formula & symmetry & system & theory & remark & result \\
\hline
TiMoS2Se2 & P3m1 & Cl substituting for S (next to 3 Ti), 1 in 8 & HSE06+D3(BJ) & doubtful: it includes the strain energy of another functional's geometry & energy of substitution -0.3 eV \\
IrZr$_2$P(0 1 0) surface & No. 11 & 3.8 Å film & SG4 & - & work function Φ 3.6 eV \\
Mo$_3$Cr$_6$V$_3$Ge$_4$ & No. 1 & - & MS0 & doubtful: it includes the strain energy of another functional's geometry & formation energy from the elements -0.1 eV/atom \\
TiRh2 & Pnma & (100) surface, 10.5 Å film & r2SCAN+SOC & - & DOS near E$_F$ (about ±0.2 eV) 0.718 states/eV per atom \\
Ru2CoNi2Al3 & R3m & - & SevenNet-0 (machine-learned potential) & - & formation energy from the elements -0.5 eV/atom \\
IrTi$_2$Si$_2$ & No. 127 & - & HISS & - & computed energy band gap 0.0 eV \\
GaCoMnNb(1 1 0) surface & No. 216 & 6.2 Å film & GGA-PBEsol & - & average nearest-neighbor distance ⟨d$_{NN}$⟩ 2.470 Å; geometric slab thickness excluding atomic radii 4.373 Å; minimum interatomic distance 2.404 Å \\
GaInZn(0 0 1) surface & No. 12 & 6.0 Å film & HSE & doubtful & DOS near E$_F$ (about ±0.2 eV) 0.332 states/eV per atom \\
Rb2CdPb & Cmcm & In substituting for Pb, 1 in 8 & r²SCAN & - & energy of substitution 0.7 eV \\
Nb6Ni7 & R-3m & - & vdW-DF2 & - & DOS near E$_F$ (about ±0.4 eV) 1.150 states/eV per atom \\
In$_2$Ag$_2$SSe$_3$ & No. 5 & - & GGA-PBEsol & - & θ$_D$^el 182.3 K \\
AlCdCuTe$_3$ & No. 8 & Hg on the Cu site, 1 in 6 & r2SCAN+rVV10 & doubtful: it includes the strain energy of another functional's geometry & energy of substitution 1.1 eV \\
Nb2Ni3Si & P63/mmc & neutral Nb-on-Ni antisite, 36-atom cell & r²SCAN & - & DOS near E$_F$ (about ±0.4 eV) 1.071 states/eV per atom \\
Ga$_2$Au$_3$Pd$_3$ & No. 189 & - & HSE & - & DOS near E$_F$ (about ±0.4 eV) 0.317 states/eV per atom \\
AlGaMgSe$_2$STe & No. 1 & - & PET-OMat-S (machine-learned potential) & - & bulk modulus K 33 GPa \\
AlAuCa(1 0 0) surface & No. 129 & 19.3 Å film & r²SCAN & - & DOS near E$_F$ (about ±0.2 eV) 0.474 states/eV per atom \\
YMn2B2 & I4/mmm & neutral Mn-on-Y antisite, 25-atom cell, from the pure elements & MACE-MPA-0 (machine-learned potential) & - & defect formation enthalpy ΔH$_f$ 2.7 eV \\
TlOsO$_3$(10$\bar{1}$1) surface & No. 148 & 9.0 Å film & GGA-PBEsol & - & surface energy γ 0.5 J m⁻² \\
Pd$_9$WMg$_2$ & No. 123 & Hg on the Mg site, 1 in 8 & HSE & - & DOS near E$_F$ (about ±0.4 eV) 0.359 states/eV per atom \\
AlPd$_4$Ag$_2$ & No. 1 & - & GGA-PBEsol & - & volume 15 Å^3/atom \\
V$_4$Co$_3$CaO$_{12}$ & No. 204 & - & r²SCAN & - & maximum site-projected spin moment 2.384 μB \\
yttrium orthoniobate(0 1 0) surface & No. 13 & 10.8 Å film & HSE & - & ionization potential (IP) 8.1 eV \\
LuSbI$_6$ & No. 5 & sheet, 2 layers & MACE-MPA-0+D3(BJ) (machine-learned potential) & - & energy of cleavage 0.2 J m⁻² \\
vanadium tetraphosphide & No. 12 & - & MACE-MPA-0 (machine-learned potential) & - & volume 15 Å^3/atom \\